Calculated properties

compound	symmetry	theory	result	experiment
K2CuAuCl6 (potassium copper gold chloride)	P21/c, No. 14	r2SCAN, averaged at 300 K	direction-averaged hole mass 0.83 m0	-
Ba-Pt-Ga compound Ba5PtGa5	P-6m2, No. 187	r2SCAN	mass density 6.32 g/cc; atomisation energy per atom 3.24 eV per atom; total DOS at the Fermi energy 0.56 per eV per atom	-
Li4CrMn2P3 (lithium chromium manganese phosphide)	C2/m, No. 12	r2SCAN	mass density 3.15 g/cc; decomposition energy (negative if stable) 43 meV per atom; atomisation energy per atom 3.31 eV per atom	-
FeVF6 (iron vanadium fluoride)	R-3, No. 148	r2SCAN	calculated smallest direct band-gap energy Eg,dir 0.47 eV	-
PdO2	Pnnm	r2SCAN	mass density 7.33 g/cc; atomisation energy per atom 3.71 eV per atom	PdO2 (rutile, P42/mnm): density 7.44 g/cm³ (powder, pycnometric)
BaBiWPO8	I-4, No. 82	a learned potential, on a structure that the potential relaxed and DFT didn't	volume of the MLFF-optimized structure without DFT optimization 15.21 Å^3/atom; MLIP formation energy (MLIP-relaxed structure, no DFT relaxation) -2.282 eV per atom; MLIP energy above competing phases (MLIP-relaxed structure, no DFT relaxation) 196 meV per atom	-
HfSnF8 (hafnium tin fluoride)	C2/c, No. 15	r2SCAN+rVV10	mass density 5.84 g/cc; atomisation energy per atom 5.06 eV per atom	-
H6Si2O	P21	r2SCAN+D3	mass density 1.26 g/cc	-